Simulation summary

- Hf1 N4 Ta2 Ti1 (P2/m): DFT-PBEsol average DOS within approximately ±0.2 eV of the Fermi level 0.383 states/eV per atom
- Ge2 Si2 Ta1 Ti3 (Pmmm): AM05 average DOS within approximately ±0.2 eV of the Fermi level 0.633 states/eV per atom
- Fe4 Ni1 (I4/mmm): DFT (LDA) average DOS within approximately ±0.2 eV of the Fermi level 1.280 states/eV per atom, spin polarization near the Fermi level -44.19 %, maximum atom-resolved spin moment 2.586 μ_B
- Ba1 Cu2 O4 Sr1 (Amm2): DFT-PBE average DOS within approximately ±0.2 eV of the Fermi level 0.183 states/eV per atom